DFT results

| Formula | System | Functional | Remark | Si 2p3/2 BE (vs. E_vac of the adsorbate-free surface, one-point calibration to experiment) [eV] |
|---|---|---|---|---|
| bare anatase TiO2(101) | Si atom (bonded to 3 C and Cl) of intact adsorbed SiMe3Cl, coverage 0.86 per nm² | HSE06 ΔSCF on r2SCAN+rVV10 geometries | its lab check passed, but had no case like this; at best metastable, as a reacted form is lower | 106.88 |
| bare, unpassivated (10-10) GaN | Si atom (bonded to 2 H and 2 I) of intact adsorbed SiH2I2, coverage 1.01 per nm² | HSE06 ΔSCF on r2SCAN+rVV10 geometries | its lab check passed, but had no case like this; at best metastable, as a reacted form is lower; less sure, as electrons probably drifted into a level that the hole pulls down | 107.66 |